HSE06@PBE run on B3N2P [I-4m2, tetragonal], ε = +4.5% along [100], all other strain components zero finished: theoretical bandgap energy = 2.01 eV